Computed values

WMoCo6 [No. 187], +1% biaxial strain in the (0001) plane by r²SCAN => electronic DOS in a window of about ±0.2 eV centered on the Fermi energy 0.671 states/eV per atom, spin polarization P close to the Fermi level 17.35 %, maximum spin magnetic moment on a single atom 0.667 Bohr magnetons
TiNb2CN2 [No. 107], +1.6% uniaxial strain along [001], other dimensions held by GGA-PBE => electronic DOS in a window of about ±0.2 eV centered on the Fermi energy 0.408 states/eV per atom, strain energy 4.443 meV atom⁻¹, stress along the uniaxial loading direction (positive for tension) 8.087 GPa
WReSe3Te [No. 156] by rSCAN => electronic DOS in a window of about ±0.2 eV centered on the Fermi energy 0.341 states/eV per atom, spin polarization P close to the Fermi level 76.25 %, maximum spin magnetic moment on a single atom 0.810 Bohr magnetons
AuC6 [No. 191], at 12 GPa by r2SCAN+SOC => electronic DOS in a window of about ±0.2 eV centered on the Fermi energy 0.132 states/eV per atom
CaCuP [No. 194] by GGA-PBE (remark: doubtful) => electronic DOS in a window of about ±0.2 eV centered on the Fermi energy 0.071 states/eV per atom
B2 NiAl [Pm-3m], at 8 GPa by GGA-PBE => electronic DOS in a window of about ±0.2 eV centered on the Fermi energy 0.394 states/eV per atom, ⟨v_F⟩ 7.575 10⁵ m/s
Li2Ag [No. 191] by WC => electronic DOS in a window of about ±0.2 eV centered on the Fermi energy 0.340 states/eV per atom, ⟨v_F⟩ 7.876 10⁵ m/s
Ta2Zr2CN3 [No. 123], at 8 GPa by MS2 => electronic DOS in a window of about ±0.2 eV centered on the Fermi energy 0.349 states/eV per atom
Cs2PdAuF6 [Fm-3m] by GGA-PBE => electronic DOS in a window of about ±0.2 eV centered on the Fermi energy 0.312 states/eV per atom
FeIr6Au [No. 123] by SCAN => electronic DOS in a window of about ±0.2 eV centered on the Fermi energy 1.094 states/eV per atom, spin polarization P close to the Fermi level 16.89 %, maximum spin magnetic moment on a single atom 3.237 Bohr magnetons
Mo2Co2NiSi4 [No. 156], +3% biaxial strain in the (0001) plane, other dimensions held by GGA-PBE (remark: doubtful: the k-mesh, or the interpolation on it, may be too coarse) => electronic DOS in a window of about ±0.2 eV centered on the Fermi energy 0.635 states/eV per atom
HfReS2Se2 [No. 187], on the lattice of MoReS2Se2 by PBE+D3(BJ) => electronic DOS in a window of about ±0.2 eV centered on the Fermi energy 0.710 states/eV per atom
InBP2 [No. 160] by GGA-PBE (remark: doubtful) => electronic DOS in a window of about ±0.2 eV centered on the Fermi energy 0.055 states/eV per atom
Ru9Pt [P-6m2] by optB88-vdW => electronic DOS in a window of about ±0.2 eV centered on the Fermi energy 0.894 states/eV per atom
TiTaCN [No. 123] by r²SCAN => electronic DOS in a window of about ±0.2 eV centered on the Fermi energy 0.359 states/eV per atom, ⟨v_F⟩ 7.789 10⁵ m/s
Sn2HfTe4Se2, freestanding sheet, on the lattice of Sn2GeTe4Se2 by LDA => electronic DOS in a window of about ±0.2 eV centered on the Fermi energy 0.280 states/eV per atom
Mn3Si [Pm-3m] by LAK => electronic DOS in a window of about ±0.2 eV centered on the Fermi energy 1.014 states/eV per atom, ⟨v_F⟩ 3.402 10⁵ m/s, spin polarization P close to the Fermi level -54.94 %, maximum spin magnetic moment on a single atom 3.644 Bohr magnetons; vs expt.: Mn3Si (Heusler type, Fm-3m): ordered moment = 0.2 μB (for Mn, Mn II site, approximate)
AuAlTe2 [No. 160] by LAK => electronic DOS in a window of about ±0.2 eV centered on the Fermi energy 0.175 states/eV per atom, ⟨v_F⟩ 3.788 10⁵ m/s
LiCuB2Si2 [No. 164], at 3 GPa by GGA-PBE => electronic DOS in a window of about ±0.2 eV centered on the Fermi energy 0.151 states/eV per atom
Nb2RuAg [P4/mmm], on the lattice of Nb2RuCu by r²SCAN => electronic DOS in a window of about ±0.2 eV centered on the Fermi energy 0.757 states/eV per atom, ⟨v_F⟩ 3.146 10⁵ m/s
MnRu3 [P2/m], on the lattice of MnFe3 by GGA-PBE => electronic DOS in a window of about ±0.2 eV centered on the Fermi energy 1.104 states/eV per atom, ⟨v_F⟩ 3.271 10⁵ m/s, spin polarization P close to the Fermi level 22.29 %, maximum spin magnetic moment on a single atom 1.706 Bohr magnetons
Sr2N [No. 166], +1% uniaxial strain along [0001] by r²SCAN => electronic DOS in a window of about ±0.2 eV centered on the Fermi energy 0.286 states/eV per atom, ⟨v_F⟩ 5.209 10⁵ m/s, strain energy 0.416 meV atom⁻¹, stress along the uniaxial loading direction (positive for tension) 0.445 GPa
IrPtSi2 [No. 11], -2.4% biaxial strain in the (001) plane by r²SCAN => electronic DOS in a window of about ±0.2 eV centered on the Fermi energy 0.122 states/eV per atom
Mg3Li2Au [No. 164], +1.5% biaxial strain in the (10-10) plane, other dimensions held by RPBE => electronic DOS in a window of about ±0.2 eV centered on the Fermi energy 0.354 states/eV per atom, strain energy 2.915 meV atom⁻¹, mean biaxial stress (tension positive) 1.485 GPa
TaAs [No. 225] by GGA-PBEsol => electronic DOS in a window of about ±0.2 eV centered on the Fermi energy 0.786 states/eV per atom, ⟨v_F⟩ 6.031 10⁵ m/s, structural energy difference relative to the I41md form 586.2 meV atom⁻¹
hexagonal Ag2O, +1.5% biaxial strain in the (0001) plane by PBEsol+SOC => electronic DOS in a window of about ±0.2 eV centered on the Fermi energy 0.596 states/eV per atom, ⟨v_F⟩ 3.971 10⁵ m/s
Mg3CuO4 [No. 221], +1% biaxial strain in the (001) plane by r²SCAN => electronic DOS in a window of about ±0.2 eV centered on the Fermi energy 0.172 states/eV per atom, strain energy 1.670 meV atom⁻¹, mean biaxial stress (tension positive) 3.151 GPa
MoTaN2 [No. 187] by GGA-PBEsol => electronic DOS in a window of about ±0.2 eV centered on the Fermi energy 0.509 states/eV per atom, ⟨v_F⟩ 3.634 10⁵ m/s
Li4Cu2GeSb [P-4m2], +2.4% biaxial strain in the (100) plane by GGA-PBE => electronic DOS in a window of about ±0.2 eV centered on the Fermi energy 0.214 states/eV per atom, strain energy 6.410 meV atom⁻¹, mean biaxial stress (tension positive) 2.884 GPa
AgCrSeTe [No. 160], -1.5% biaxial strain in the (0001) plane by optB88-vdW => electronic DOS in a window of about ±0.2 eV centered on the Fermi energy 0.477 states/eV per atom, ⟨v_F⟩ 3.501 10⁵ m/s, spin polarization P close to the Fermi level 97.55 %, maximum spin magnetic moment on a single atom 3.171 Bohr magnetons, strain energy 2.216 meV atom⁻¹, mean biaxial stress (tension positive) -0.810 GPa
ZnBi5 [No. 189], at 6 GPa by GGA-PBEsol (remark: doubtful) => electronic DOS in a window of about ±0.2 eV centered on the Fermi energy 0.512 states/eV per atom
BaCrSb2 [No. 139] by GGA-PBEsol => electronic DOS in a window of about ±0.2 eV centered on the Fermi energy 0.741 states/eV per atom, maximum spin magnetic moment on a single atom 3.093 Bohr magnetons